Crystal  Space group  Case  Theory  E$_{surf}$ [J m⁻²]
Pb$_2$(BF$_4$)F$_3$  P-1  (100)-oriented surface  r²SCAN+rVV10  0.31